formula  case  theory  remark  infrared intensity (per cell, field normal to the surface) [km/mol]
α-cristobalite SiO2(101) with 4.9 single silanols per nm²  band of the Si-O stretch of OH bonded to Si (mixed with the bend of OH bonded to Si; motion of the slab's own bonds; 9 modes per cell) at the reacting site before the step O-H* + Si(nPr)(OMe)3 → O-Si(nPr)(OMe)2* + MeOH, 1.6 nm² cell  GGA-PBEsol  not checked against measurements  600